crystal & space group & case & theory & result \\
\hline
InGaAl2Sb4 & I-4 & Tl substituting for In, 1 in 5 & DFT-PBEsol & theoretical widest gap near the Fermi level 0.516 eV; theoretical gap between filled and empty levels 0.516 eV \\
MnS$_{2}$O$_{6}$F$_{2}$ (manganese(II) fluorosulfate) & P$\bar{3}$, No. 147 & - & HSE12 & theoretical widest gap near the Fermi level 6.827 eV; theoretical gap between filled and empty levels 6.827 eV; largest spin moment on one atom 4.491 μB \\
MgCu$_{2}$SiSe$_{3}$Te(010) surface & Cm, No. 8 & d$_{slab}$ = 16.3 Å & DFT-PBEsol & electron affinity 4.12 eV \\
BaSr$_{2}$Ga$_{2}$Si$_{2}$ & Immm, No. 71 & - & DFT-PBEsol & lowest optical phonon at the zone centre (negative if imaginary) 72.83 cm⁻¹ \\
Ca$_{3}$InN$_{3}$(0001) surface & P6$_{3}$/m, No. 176 & d$_{slab}$ = 5.0 Å & DFT (LDA) & ionization energy 4.38 eV \\
Sc$_{4}$AuGa$_{3}$ & Pmm2, No. 25 & point defect Sc$_{i}^{0}$, calculated in a cell of 32 atoms & r²SCAN+SOC & density of states within about 0.4 eV of the Fermi level 0.714 states/eV per atom \\
hexagonal barium titanate & P6$_{3}$/mmc, No. 194 & point defect Ru$_{Ti}$ (site 1 of 2), site fraction 1/6 & PBEsol+SOC & net spin moment of the cell 1.987 μB; largest spin moment on one atom 1.308 μB; largest orbital moment on one atom, in size 0.061 μB \\
W$_{3}$GaAl$_{3}$Ge$_{2}$(001) surface & C2, No. 5 & d$_{slab}$ = 6.7 Å & r²SCAN+SOC & density of states within about 0.2 eV of the Fermi level 0.550 states/eV per atom \\